Computed values

PET-OMAD-S (machine-learned potential) predicts that the (11-20) surface of CdS [P63/mmc] (15.3 Å film) has a surface energy of 0.4 J/m².
MACE-MPA-0 (machine-learned potential) predicts that the (010) face of palladium nickel germanide (PdNiGe2) [P2_1/m] (5.3 Å thin film) has a surface energy of 1.1 J/m².
MACE-MPA-0 (machine-learned potential) predicts that the (001) face of lithium scandium oxide (LiScO2) [P4_12_12] (9.9 Å thin film) has a surface energy of 1.2 J/m².
PET-OMAD-S+D3(BJ) (machine-learned potential) gives the (010) face of Al4P2AsSb [Cm] (4.1 Å thin film) a surface energy of 0.9 J/m².
PBE predicts that the (100) face of Pt-Bi compound PtBi2 [I4/mmm] (10.2 Å thin film) has a surface energy of 0.5 J/m².
PBEsol predicts that the (110) face of CsCl-type CoAl (8.0 Å thin film) has a surface energy of 2.5 J/m².
SCAN gives the (110) face of strontium boride (SrB6) [Pm-3m] (8.9 Å thin film) (remark: doubtful: it includes the strain energy of another functional's geometry) a surface energy of 3.1 J/m².
r2SCAN gives the (11-20) face of magnesium tin nitride (MgSnN2) [R3m] (5.1 Å thin film) (remark: doubtful: it includes the strain energy of another functional's geometry) a surface energy of 1.6 J/m².
PBEsol predicts that the (100) surface of TiNiSi2 [Pmmn] (3.8 Å film) has a surface energy of 1.6 J/m².
LDA gives the (001) face of magnesium zinc oxide (Mg2ZnO3) [I4/mmm] (6.3 Å thin film) (remark: doubtful: it includes the strain energy of another functional's geometry) a surface energy of 1.2 J/m².
PBEsol gives the (110) face of thortveitite-type In2Ge2O7 [C2/m] (5.2 Å thin film) a surface energy of 1.0 J/m².
PBE gives the (11-20) face of Cd2Zn3Se2Te3 [R3m] (4.4 Å thin film) a surface energy of 0.2 J/m².
PBEsol predicts that the (001) surface of Nb3Au2 [I4/mmm] (15.1 Å film) has a surface energy of 1.8 J/m².
RPBE predicts that the (11-20) face of In2AlP2As [P3m1] (8.3 Å thin film) (remark: doubtful: it includes the strain energy of another functional's geometry) has a surface energy of 0.5 J/m².
PBEsol gives the (100) face of orthorhombic PdSe2 [Pbca] (9.5 Å thin film) (remark: doubtful: it includes the strain energy of another functional's geometry) a surface energy of 0.5 J/m².
PBEsol predicts that the (10-10) surface of NiCu2Al3 [P-3m1] (7.1 Å film) has a surface energy of 1.5 J/m².
PBE predicts that the (11-20) face of TiHfCN [R3m] (9.4 Å thin film) (remark: doubtful: it includes the strain energy of another functional's geometry) has a surface energy of 3.1 J/m².
revPBE predicts that the (11-20) face of CaGaGeH [P3m1] (6.2 Å thin film) (remark: doubtful: it includes the strain energy of another functional's geometry) has a surface energy of 0.6 J/m².
PW91 predicts that the (11-20) surface of Ga2NP [P3m1] (5.3 Å film) (remark: doubtful: it includes the strain energy of another functional's geometry) has a surface energy of 0.6 J/m².
WC predicts that the (010) face of AgGaAsBr [Cc] (8.3 Å thin film) (remark: doubtful: it includes the strain energy of another functional's geometry) has a surface energy of 0.2 J/m².
PET-MAD-S 1.6 (machine-learned potential) predicts that the (10-10) face of La-Pd-Cd-Pb compound La2Pd4CdPb [P-3m1] (12.1 Å thin film) has a surface energy of 1.3 J/m².
PBE predicts that the (010) face of tungsten molybdenum nitride (W2MoN3) [Cm] (4.3 Å thin film) has a surface energy of 1.9 J/m².
WC gives the (100) face of α-Pt2Si (9.8 Å thin film) (remark: doubtful: it includes the strain energy of another functional's geometry) a surface energy of 1.8 J/m².
PBEsol predicts that the (110) face of cubic AlN [F-43m] (12.4 Å thin film) has a surface energy of 2.4 J/m².
PBE gives the (110) face of cubic AlP (11.7 Å thin film) a surface energy of 0.9 J/m².
PBE predicts that the (11-20) face of cadmium indium aluminum oxide (CdInAlO4) [R3m] (8.4 Å thin film) has a surface energy of 0.8 J/m².
MACE-MPA-0 (machine-learned potential) gives the (001) surface of rock-salt LaSe [Fm-3m] (12.2 Å film) a surface energy of 0.5 J/m².
PBE predicts that the (010) face of copper gallium aluminum oxide (Cu2GaAlO4) [C2/m] (5.9 Å thin film) has a surface energy of 1.0 J/m².
PET-OMat-S (machine-learned potential) predicts that the (110) face of Ni (9.9 Å thin film) has a surface energy of 2.4 J/m². When Ni (Fm-3m) is measured, the mean surface energy is 1.94 J/m² (at melting point, in vacuum, zero creep).
PBE gives the (010) surface of monoclinic NbTe2 [C2/m] (3.6 Å film) a surface energy of 0.4 J/m².
PBEsol gives the (001) face of B20 CoSi [P2_13] (6.6 Å thin film) (remark: doubtful: it includes the strain energy of another functional's geometry) a surface energy of 2.4 J/m².
PBEsol gives the (11-20) face of cadmium mercury selenide (CdHgSe2) [P3m1] (4.3 Å thin film) a surface energy of 0.2 J/m².